DFT results

Formula, Symmetry, Case, Theory, Remark, Result
wurtzite GaN, P63mc, "Mn on Ga's site next to interstitial H, net spin 3 μB at charge +2 and 4 μB at charge +1", r2SCAN meta-GGA, the pair isn't bound at some charges; such values missed their lab check, "effective phonon energy (charge +2, along the +2/+1 configuration coordinate) 37 meV; relaxation energy (charge +1, from the geometry of charge +2) 0.65 eV; Huang Rhys factor (charge +1, from the geometry of charge +2) 15; effective phonon energy (charge +1, along the +2/+1 configuration coordinate) 39 meV"
HfZrO₄, "Pc, #7", "iron incorporated on the hafnium sublattice (Fe_Hf), net spin 4 μB at charge +2 and 5 μB at charge +1, in a metastable form at charge +2", r2SCAN meta-GGA, the same atoms are lower as another defect; may be a broken-symmetry spin state; the spin is unsure; a lower electronic state was found; such values missed their lab check, "effective phonon energy (charge +2, along the +2/+1 configuration coordinate) 36 meV; relaxation energy (charge +1, from the geometry of charge +2) 1.19 eV; Huang Rhys factor (charge +1, from the geometry of charge +2) 31; effective phonon energy (charge +1, along the +2/+1 configuration coordinate) 32 meV"
zinc-blende SiGe, F-43m, "interstitial H next to interstitial O, an ordered alloy, net spin 1 μB at charge 0 and 0 μB at charge -1", r2SCAN meta-GGA, one charge is never the lowest (negative U); such values missed their lab check, "effective phonon energy (charge 0, along the 0/-1 configuration coordinate) 15 meV; relaxation energy (charge -1, from the geometry of charge 0) 0.43 eV; Huang Rhys factor (charge -1, from the geometry of charge 0) 18; effective phonon energy (charge -1, along the 0/-1 configuration coordinate) 23 meV"
diamond cubic Si, -, "zinc–fluorine defect pair (Zn_Si–Fᵢ), net spin 2 μB at charge +1 and 1 μB at charge 0", HSE06 hybrid DFT, the spin is unsure; such values missed their lab check, "effective phonon energy (charge +1, along the +1/0 configuration coordinate) 13 meV; relaxation energy (charge 0, from the geometry of charge +1) 0.19 eV; Huang Rhys factor (charge 0, from the geometry of charge +1) 12; effective phonon energy (charge 0, along the +1/0 configuration coordinate) 15 meV; emission width at 0 K (electron capture at charge +1) 0.11 eV"